First-principles data

## Co1 Pt1 Si4 (P4/mmm)
PET-OMAD-S (machine-learned potential) results
remark: doubtful: the cell and its end members may not have kept one structure
energy of mixing from CoSi2 and PtSi2 in the Fm-3m structure: -21.53 meV/atom

## Co3 Pt1 Si8 (Pm-3m)
r2SCAN-L results
remark: doubtful
energy of mixing from CoSi2 and PtSi2 in the Fm-3m structure: 5.698 meV/atom